Computed values

TiCu2Ag2Se4 (I-42m)
functional: r2SCAN+SOC
average electron effective mass: 1.28 m0

Y2SiS (P4/mmm)
functional: PBEsol+SOC
calculated E_gap: 0.0 eV

In2Ni2Sb (P-3m1), in the unit cell of Au2In2Sb
functional: r2SCAN
calculated E_gap: 0.0 eV

GaHg2CuTe2S2 (P1)
functional: PBEsol
compression modulus: 58 GPa

InLi2BS4 (I-4)
functional: mBJ
calculated E_gap: 4.1 eV

K3Rb2CsTeS2Se3 (P1)
functional: HISS
calculated E_gap: 2.2 eV

Ag4CaBaS4 (C2/m)
functional: HSE06
calculated E_g^dir: 1.721 eV

Cs2KNaOAt2 (Immm)
functional: AM05
orientationally averaged electronic relative permittivity ε_r,∞: 3.438
zero-frequency electronic refractive index (directional average): 1.854

Rh2RuTa (P4/mmm)
functional: MACE-MPA-0 (machine-learned potential)
remark: without LO-TO splitting
maximum zone-center phonon frequency (no LO-TO splitting): 189 cm-1

PbPtSbO6 (P312)
functional: r2SCAN
density of states N(E) averaged over approximately E_F ± 0.2 eV: 0.326 states/eV per atom

Zn2Mg2S3Te (Amm2)
functional: PBE0+SOC
volume: 24 Å3/atom

Nb8TiHf (Cmmm)
functional: PBEsol
lowest Γ-point phonon frequency excluding acoustic modes (imaginary reported as negative): 34.72 cm-1

Ba2LaRuO6 (P-1)
functional: HSE06
remark: not the ground state
maximum first-shell bond length around oxygen: 1.948 Å

InRbCs2F6 (R-3)
functional: SevenNet-0 (machine-learned potential)
remark: doubtful: the cell is unstable against strain in DFT
second-order elastic constant C11: 35.84 GPa
second-order elastic constant C12: 25.71 GPa
second-order elastic constant C13: 19.45 GPa
second-order elastic constant C33: 37.38 GPa
second-order elastic constant C44: 8.07 GPa

InScAg2S4 (I-4)
functional: r2SCAN
lowest Γ-point phonon frequency excluding acoustic modes (imaginary reported as negative): 31.78 cm-1
orientationally averaged electronic relative permittivity ε_r,∞: 6.000
zero-frequency electronic refractive index (directional average): 2.450
optical birefringence (extraordinary minus ordinary): -0.007

Ta2CN (Cmc2_1)
functional: HSE06
calculated E_gap: 0.0 eV